Na₃CdIn₃Br₈ (sodium cadmium indium bromide) [R3̄m]
functional: r2SCAN+rVV10
average Bader charge of Na: 0.87 e
average Bader charge of Cd: 1.09 e
average Bader charge of In: 0.73 e
average Bader charge of Br: -0.74 e

Zn₄Ga₂Al intermetallic [R3̄m]
functional: r²SCAN
average Bader charge of Zn: -0.08 e
average Bader charge of Ga: -0.02 e
average Bader charge of Al: 0.37 e

RuKH₂Cl₈ [P1̄]
functional: r2SCAN+rVV10
average Bader charge of K: 0.90 e
average Bader charge of Ru: 1.58 e
average Bader charge of H: 0.38 e
average Bader charge of Cl: -0.40 e

CoSc₆Se₅ (cobalt scandium selenide) [C2/m]
functional: r²SCAN
average Bader charge of Co: -2.44 e
average Bader charge of Sc: 1.58 e
average Bader charge of Se: -1.41 e

VNi14Ga [P4/mmm]
functional: r²SCAN
average Bader charge of V: 1.13 e
average Bader charge of Ni: -0.12 e
average Bader charge of Ga: 0.48 e

Mo5SiP2 [Immm]
functional: r²SCAN
average Bader charge of Mo: 0.49 e
average Bader charge of Si: -0.44 e
average Bader charge of P: -1.01 e

Sr₂Pd₅Ga₄ intermetallic [Fmmm]
functional: r²SCAN
average Bader charge of Sr: 1.42 e
average Bader charge of Pd: -0.75 e
average Bader charge of Ga: 0.22 e

Y₈C₃As₂ [C2/m]
functional: r²SCAN
average Bader charge of Y: 1.47 e
average Bader charge of C: -2.49 e
average Bader charge of As: -2.13 e

VFe₉Al₂ intermetallic [P4/mmm]
functional: r²SCAN
average Bader charge of V: 0.85 e
average Bader charge of Fe: -0.43 e
average Bader charge of Al: 1.50 e

La₈P₃Te₄Se [R3̄m]
functional: r2SCAN+rVV10
average Bader charge of La: 1.58 e
average Bader charge of P: -1.91 e
average Bader charge of Te: -1.35 e
average Bader charge of Se: -1.49 e

Ba₂CoIr intermetallic [R3m]
functional: r2SCAN+rVV10
average Bader charge of Ba: 0.86 e
average Bader charge of Co: -0.17 e
average Bader charge of Ir: -1.45 e

Cs₃Fe₂Cl₈ (cesium iron chloride) [C2/m]
functional: r2SCAN+U+rVV10
average Bader charge of Cs: 0.88 e
average Bader charge of Fe: 1.48 e
average Bader charge of Cl: -0.70 e

FeLa₂SbO₇ [Imma]
functional: r2SCAN+U
average Bader charge of La: 2.16 e
average Bader charge of Fe: 1.96 e
average Bader charge of Sb: 3.04 e
average Bader charge of O: -1.33 e

Ca₂Pd₃Al₉ intermetallic [C2/c]
functional: r²SCAN
average Bader charge of Ca: 1.27 e
average Bader charge of Pd: -3.49 e
average Bader charge of Al: 0.88 e

LiH₇S₄O₁₆ [P1]
functional: r2SCAN+rVV10
average Bader charge of Li: 0.93 e
average Bader charge of H: 0.68 e
average Bader charge of S: 4.07 e
average Bader charge of O: -1.37 e

K₂NaV₅O₁₄·5H₂O [P1̄]
functional: r²SCAN
average Bader charge of K: 0.90 e
average Bader charge of Na: 0.90 e
average Bader charge of V: 2.30 e
average Bader charge of O: -1.07 e
average Bader charge of H: 0.62 e

NbCoNiGa [F-43m]
functional: r²SCAN
average Bader charge of Nb: 1.11 e
average Bader charge of Co: -0.48 e
average Bader charge of Ni: -0.62 e
average Bader charge of Ga: -0.01 e

NbTeSe2 [P2/m]
functional: r2SCAN+rVV10
average Bader charge of Nb: 1.56 e
average Bader charge of Te: 0.02 e
average Bader charge of Se: -0.79 e

Fr₂SiF₆ [Fm3̄m]
functional: r²SCAN
average Bader charge of Fr: 0.96 e
average Bader charge of Si: 3.41 e
average Bader charge of F: -0.89 e

LaAlSi₂ (lanthanum aluminum silicide) [P3̄m1]
functional: r²SCAN
average Bader charge of La: 1.42 e
average Bader charge of Al: 1.82 e
average Bader charge of Si: -1.62 e

Y₆Zn₅Sn intermetallic [Immm]
functional: r²SCAN
average Bader charge of Y: 1.47 e
average Bader charge of Zn: -1.40 e
average Bader charge of Sn: -1.85 e

Ti₅Nb₅Si₆ (titanium niobium silicide) [Amm2]
functional: r²SCAN
average Bader charge of Ti: 1.16 e
average Bader charge of Nb: 0.69 e
average Bader charge of Si: -1.54 e

dimagnesium iron hexahydride (Mg₂FeH₆) [Fm3̄m]
functional: r²SCAN
average Bader charge of Mg: 1.70 e
average Bader charge of Fe: 0.04 e
average Bader charge of H: -0.57 e

Sr2NbN3 [C2/c]
functional: r²SCAN
average Bader charge of Sr: 1.49 e
average Bader charge of Nb: 2.18 e
average Bader charge of N: -1.72 e